Computed values

YGaBr (P-3m1, #164) | r2SCAN+rVV10 | n(Y 4d) per atom summed over filled states 1.9 | barycentre of the filled part of the Y 4d band referenced to the Fermi energy -3.11 eV | n(Ga 4s) per atom summed over filled states 1.0 | barycentre of the filled part of the Ga 4s band referenced to the Fermi energy -7.19 eV | n(Ga 4p) per atom summed over filled states 2.4 | barycentre of the filled part of the Ga 4p band referenced to the Fermi energy -2.99 eV
fairfieldite (Ca2Mn(PO4)2·2H2O) | r2SCAN+U | n(O 2p) per atom summed over filled states 5.1 | normalized first moment of the occupied O 2p projected density of states about the VBM -3.82 eV
BaPt2Sb2 (C2/m, #12) | r2SCAN+rVV10 | n(Ba 5p) per atom summed over filled states 6.0 | barycentre of the filled part of the Ba 5p band referenced to the Fermi energy -13.62 eV | n(Pt 5d) per atom summed over filled states 9.2 | barycentre of the filled part of the Pt 5d band referenced to the Fermi energy -3.36 eV | n(Sb 5s) per atom summed over filled states 1.7 | barycentre of the filled part of the Sb 5s band referenced to the Fermi energy -9.67 eV
Li3LaPo3 (R-3, #148) | r2SCAN+rVV10 | n(La 5d) per atom summed over filled states 1.8 | normalized first moment of the occupied La 5d projected density of states about the VBM -1.92 eV | n(La 4f) per atom summed over filled states 0.2 | normalized first moment of the occupied La 4f projected density of states about the VBM -0.80 eV | n(Po 6p) per atom summed over filled states 4.9 | normalized first moment of the occupied Po 6p projected density of states about the VBM -1.43 eV
Ti4CuGaC2 (P-6m2, #187) | r2SCAN meta-GGA | n(Ti 3d) per atom summed over filled states 2.8 | barycentre of the filled part of the Ti 3d band referenced to the Fermi energy -2.31 eV | n(Cu 3d) per atom summed over filled states 9.7 | barycentre of the filled part of the Cu 3d band referenced to the Fermi energy -3.08 eV | n(Ga 4s) per atom summed over filled states 1.2 | barycentre of the filled part of the Ga 4s band referenced to the Fermi energy -5.88 eV
C8H10Cl2N6Zn (C2/c, #15) | r2SCAN+rVV10 | n(Zn 3d) per atom summed over filled states 10 | normalized first moment of the occupied Zn 3d projected density of states about the VBM -5.87 eV | n(C 2p) per atom summed over filled states 2.5 | normalized first moment of the occupied C 2p projected density of states about the VBM -5.75 eV | n(N 2p) per atom summed over filled states 3.7 | normalized first moment of the occupied N 2p projected density of states about the VBM -5.11 eV
C32H24N2O8Rh2 (C2/m, #12) | r2SCAN+rVV10 | n(N 2p) per atom summed over filled states 3.2 | normalized first moment of the occupied N 2p projected density of states about the VBM -5.63 eV | n(H 1s) per atom summed over filled states 0.7 | normalized first moment of the occupied H 1s projected density of states about the VBM -6.68 eV | n(Rh 4d) per atom summed over filled states 7.6 | normalized first moment of the occupied Rh 4d projected density of states about the VBM -1.79 eV
V12GaSn3 (Pmmm, #47) | r2SCAN meta-GGA | n(V 3d) per atom summed over filled states 4.0 | barycentre of the filled part of the V 3d band referenced to the Fermi energy -1.49 eV | n(Ga 4s) per atom summed over filled states 1.2 | barycentre of the filled part of the Ga 4s band referenced to the Fermi energy -7.12 eV | n(Ga 4p) per atom summed over filled states 2.8 | barycentre of the filled part of the Ga 4p band referenced to the Fermi energy -2.69 eV
Pa2GeS6 (Pnnm) | r2SCAN+rVV10 | n(S 3p) per atom summed over filled states 4.3 | normalized first moment of the occupied S 3p projected density of states about the VBM -2.40 eV
TiZnSb (P4/nmm, #129) | r2SCAN meta-GGA | n(Sb 5p) per atom summed over filled states 4.1 | barycentre of the filled part of the Sb 5p band referenced to the Fermi energy -3.23 eV
Zr4Cu (I4/m, #87) | r2SCAN meta-GGA | n(Zr 4d) per atom summed over filled states 3.1 | barycentre of the filled part of the Zr 4d band referenced to the Fermi energy -1.45 eV | n(Cu 3d) per atom summed over filled states 9.7 | barycentre of the filled part of the Cu 3d band referenced to the Fermi energy -3.48 eV
La2MoO6 (I41/acd) | r2SCAN meta-GGA | n(La 5d) per atom summed over filled states 1.1 | normalized first moment of the occupied La 5d projected density of states about the VBM -1.95 eV | n(La 4f) per atom summed over filled states 0.2 | normalized first moment of the occupied La 4f projected density of states about the VBM -1.00 eV | n(Mo 4d) per atom summed over filled states 3.4 | normalized first moment of the occupied Mo 4d projected density of states about the VBM -4.53 eV
V2Mn3Ga3 (Immm) | r2SCAN meta-GGA | n(V 3d) per atom summed over filled states 4.0 | barycentre of the filled part of the V 3d band referenced to the Fermi energy -1.73 eV | n(Mn 3d) per atom summed over filled states 5.7 | barycentre of the filled part of the Mn 3d band referenced to the Fermi energy -2.91 eV | n(Ga 4s) per atom summed over filled states 1.2 | barycentre of the filled part of the Ga 4s band referenced to the Fermi energy -7.27 eV
Y3PdCu2Al3 (P-62m) | r2SCAN meta-GGA | n(Al 3p) per atom summed over filled states 2.4 | barycentre of the filled part of the Al 3p band referenced to the Fermi energy -2.41 eV
La2RuSe (P4mm, #99) | r2SCAN+rVV10 | n(La 5d) per atom summed over filled states 2.0 | barycentre of the filled part of the La 5d band referenced to the Fermi energy -2.54 eV | n(La 4f) per atom summed over filled states 0.3 | barycentre of the filled part of the La 4f band referenced to the Fermi energy -1.79 eV | n(Ru 4d) per atom summed over filled states 7.4 | barycentre of the filled part of the Ru 4d band referenced to the Fermi energy -1.78 eV
ZrV4Mn5 (P4/mmm, #123) | r2SCAN meta-GGA | n(Zr 4d) per atom summed over filled states 3.3 | barycentre of the filled part of the Zr 4d band referenced to the Fermi energy -1.80 eV | n(V 3d) per atom summed over filled states 3.9 | barycentre of the filled part of the V 3d band referenced to the Fermi energy -1.80 eV | n(Mn 3d) per atom summed over filled states 5.7 | barycentre of the filled part of the Mn 3d band referenced to the Fermi energy -2.48 eV
Fr3CoO3 (P21/m) | r2SCAN+U+rVV10 | n(Co 3d) per atom summed over filled states 6.9 | normalized first moment of the occupied Co 3d projected density of states about the VBM -4.30 eV | n(O 2p) per atom summed over filled states 5.2 | normalized first moment of the occupied O 2p projected density of states about the VBM -1.89 eV
RhVSe4 (Pmn21) | r2SCAN+rVV10 | n(Rh 4d) per atom summed over filled states 7.9 | barycentre of the filled part of the Rh 4d band referenced to the Fermi energy -3.28 eV | n(V 3d) per atom summed over filled states 3.8 | barycentre of the filled part of the V 3d band referenced to the Fermi energy -2.52 eV | n(Se 4p) per atom summed over filled states 4.3 | barycentre of the filled part of the Se 4p band referenced to the Fermi energy -3.40 eV
LaYSbTe (R3m, #160) | r2SCAN+rVV10 | n(Sb 5p) per atom summed over filled states 3.8 | barycentre of the filled part of the Sb 5p band referenced to the Fermi energy -2.74 eV | n(Te 5s) per atom summed over filled states 1.6 | barycentre of the filled part of the Te 5s band referenced to the Fermi energy -12.40 eV | n(Te 5p) per atom summed over filled states 4.5 | barycentre of the filled part of the Te 5p band referenced to the Fermi energy -4.12 eV
PdRhSe3 (R-3) | r2SCAN meta-GGA | n(Pd 4d) per atom summed over filled states 8.9 | barycentre of the filled part of the Pd 4d band referenced to the Fermi energy -3.60 eV | n(Rh 4d) per atom summed over filled states 8.0 | barycentre of the filled part of the Rh 4d band referenced to the Fermi energy -2.86 eV | n(Se 4p) per atom summed over filled states 4.3 | barycentre of the filled part of the Se 4p band referenced to the Fermi energy -3.76 eV
MgPd2 (Pnma, #62) | r2SCAN meta-GGA | n(Pd 4d) per atom summed over filled states 9.6 | barycentre of the filled part of the Pd 4d band referenced to the Fermi energy -2.61 eV
LaPt2Sb2 (P2_1/m, #11) | r2SCAN meta-GGA | n(Sb 5s) per atom summed over filled states 1.6 | barycentre of the filled part of the Sb 5s band referenced to the Fermi energy -10.07 eV | n(Sb 5p) per atom summed over filled states 3.4 | barycentre of the filled part of the Sb 5p band referenced to the Fermi energy -4.06 eV
Mg4Rh3Au (R-3m, #166) | r2SCAN meta-GGA | n(Rh 4d) per atom summed over filled states 8.9 | barycentre of the filled part of the Rh 4d band referenced to the Fermi energy -1.80 eV | n(Au 5d) per atom summed over filled states 9.8 | barycentre of the filled part of the Au 5d band referenced to the Fermi energy -5.19 eV
Y4Sb2PSe (P2/m, #10) | r2SCAN+rVV10 | n(Y 4d) per atom summed over filled states 2.0 | n(Sb 5s) per atom summed over filled states 1.5 | barycentre of the filled part of the Sb 5s band referenced to the Fermi energy -9.61 eV | n(Sb 5p) per atom summed over filled states 3.9 | barycentre of the filled part of the Sb 5p band referenced to the Fermi energy -2.69 eV | n(P 3p) per atom summed over filled states 4.0
RhPdSn6 (C2/m, #12) | r2SCAN meta-GGA | n(Rh 4d) per atom summed over filled states 8.5 | barycentre of the filled part of the Rh 4d band referenced to the Fermi energy -2.82 eV | n(Pd 4d) per atom summed over filled states 9.3 | barycentre of the filled part of the Pd 4d band referenced to the Fermi energy -3.89 eV | n(Sn 5s) per atom summed over filled states 1.5 | barycentre of the filled part of the Sn 5s band referenced to the Fermi energy -7.38 eV
CaLa8Ir4 (C2/m, #12) | r2SCAN meta-GGA | n(La 5d) per atom summed over filled states 2.1 | barycentre of the filled part of the La 5d band referenced to the Fermi energy -2.16 eV | n(La 4f) per atom summed over filled states 0.2 | barycentre of the filled part of the La 4f band referenced to the Fermi energy -2.41 eV | n(Ir 5d) per atom summed over filled states 8.0 | barycentre of the filled part of the Ir 5d band referenced to the Fermi energy -2.89 eV
C12H12N2O7 (P2_12_12, #18) | r2SCAN+rVV10 | n(C 2p) per atom summed over filled states 2.6 | normalized first moment of the occupied C 2p projected density of states about the VBM -5.48 eV | n(H 1s) per atom summed over filled states 0.6 | normalized first moment of the occupied H 1s projected density of states about the VBM -6.85 eV | n(O 2p) per atom summed over filled states 4.7 | normalized first moment of the occupied O 2p projected density of states about the VBM -3.73 eV
Ta3Mo7 (C2/m, #12) | r2SCAN meta-GGA | n(Ta 5d) per atom summed over filled states 3.9 | barycentre of the filled part of the Ta 5d band referenced to the Fermi energy -2.38 eV | n(Mo 4d) per atom summed over filled states 5.2 | barycentre of the filled part of the Mo 4d band referenced to the Fermi energy -2.45 eV
BaYSn3 (Cmcm, #63) | r2SCAN meta-GGA | n(Ba 5p) per atom summed over filled states 6.0 | barycentre of the filled part of the Ba 5p band referenced to the Fermi energy -14.12 eV | n(Y 4d) per atom summed over filled states 2.0 | barycentre of the filled part of the Y 4d band referenced to the Fermi energy -2.08 eV | n(Sn 5s) per atom summed over filled states 1.5 | barycentre of the filled part of the Sn 5s band referenced to the Fermi energy -7.50 eV
In6Ga5Sn (C2/m, #12) | r2SCAN meta-GGA | n(Ga 4p) per atom summed over filled states 2.0 | barycentre of the filled part of the Ga 4p band referenced to the Fermi energy -3.45 eV | n(Sn 5s) per atom summed over filled states 1.5 | barycentre of the filled part of the Sn 5s band referenced to the Fermi energy -6.64 eV | n(Sn 5p) per atom summed over filled states 2.3 | barycentre of the filled part of the Sn 5p band referenced to the Fermi energy -2.71 eV
Sc2Ge5 (Pmmn, #59) | r2SCAN meta-GGA | n(Sc 3d) per atom summed over filled states 2.0 | barycentre of the filled part of the Sc 3d band referenced to the Fermi energy -2.06 eV | n(Ge 4s) per atom summed over filled states 1.4 | barycentre of the filled part of the Ge 4s band referenced to the Fermi energy -8.37 eV | n(Ge 4p) per atom summed over filled states 2.7 | barycentre of the filled part of the Ge 4p band referenced to the Fermi energy -3.25 eV
Ca4ZrTi3Si4O20 (P-1, #2) | r2SCAN meta-GGA | n(O 2p) per atom summed over filled states 5.1 | normalized first moment of the occupied O 2p projected density of states about the VBM -2.21 eV